Calculations on C2H6/Cu(111) with detailed balance with unit sticking on r²SCAN+rVV10//rev-vdW-DF2 (remark: the same calculation in rev-vdW-DF2 missed its lab check on binding energies) yield a desorption rate constant at 200 °C, log10(k/s⁻¹) of 11.0, a desorption rate constant at 300 °C, log10(k/s⁻¹) of 11.3 and a desorption rate constant at 400 °C, log10(k/s⁻¹) of 11.6.

Calculations on Br atom loss from gaseous GeClBr2 to form GeClBr with r²SCAN-D4//ωB97X-D3(BJ) (remark: not checked against measurements) yield a bond dissociation energy (BDE) at 0 K of 1.66 eV.